Computed values

tetragonal Rb₂NaNiF₆ [I4/mmm] by hybrid DFT (HSE06) => electronic permittivity 2.27, refractive index 1.51, birefringence 0.025, reflectance below the gap 0.041, electronic polarisability 10.2 Å³ per formula unit
monoclinic La(SO₄)Cl [P2₁/c] by hybrid DFT (HSE06) => electronic permittivity 3.02, refractive index 1.74, birefringence 0.027, reflectance below the gap 0.073, electronic polarisability 10.6 Å³ per formula unit
tetragonal Sr₃TiRuO₇ [I4mm] by DFT (r2SCAN) => energy of formation -2.81 eV per atom
monoclinic GeOSe [P2₁/c] by r2SCAN and r2SCAN+rVV10 => highest polar longitudinal frequency 926 cm-1
monoclinic CaB₆O₁₀ [P2₁/c] by DFT (r2SCAN) => static permittivity 5.5
orthorhombic SrCaSn₂O₆ [Pmc2₁], temp. 300 K by DFT (r2SCAN) => lattice thermal conductivity 4.9 W/(m K), isotopically pure lattice thermal conductivity 5.0 W/(m K), lattice thermal conductivity in 100 nm grains 3.5 W/(m K), lattice thermal diffusivity 1.9 mm²/s, isochoric heat capacity 2.58 MJ/(m³ K), heat capacity weighted anharmonic linewidth percent of frequency 2.3
wurtzite AlAs by DFT (r2SCAN) => mean on site force constant (Al) 160 N/m, mean on site force constant (As) 176 N/m
HgO2 [C2/m] by r2SCAN+rVV10 => calculated band gap 0.71 eV
rock-salt EuTe [Fm-3m] by r2SCAN+rVV10 (remark: may be too low, without LO-TO splitting) => highest phonon frequency 124 cm-1
KLaS2 [R-3m], holes by HSE06+SOC => Seebeck coefficient at 600 K (doping 1e+18 per cm³) 764 μV/K, Seebeck coefficient at 600 K (doping 1e+19 per cm³) 566 μV/K, Seebeck coefficient at 600 K (doping 1e+20 per cm³) 376 μV/K, Seebeck coefficient at 600 K (doping 1e+21 per cm³) 215 μV/K
hexagonal RbPbIO₆ [P6₃22], temp. 300 K by DFT (r2SCAN) => median speed (heat carriers along the worst direction) 1.1 km/s, median lifetime (heat carriers along the worst direction) 15 ps
SrAg2GeSe2S2 [C2], electrons by r2SCAN+SOC (remark: The undoped crystal's own electrons and holes change the coefficient by 10 μV/K or more up to 10¹⁸ per cm³ at 900 K, and the second set's often at heavier doping and lower temperature too. Those values hang on the gap, and on giving electrons and holes the same relaxation time. r2SCAN usually makes a gap too narrow. HSE06 gives these bands a gap of 1.09 eV) => Seebeck coefficient at 300 K (doping 1e+18 per cm³) -350 μV/K, Seebeck coefficient at 300 K (doping 1e+19 per cm³) -182 μV/K, Seebeck coefficient at 300 K (doping 1e+20 per cm³) -75 μV/K, Seebeck coefficient at 300 K (doping 1e+21 per cm³) -38 μV/K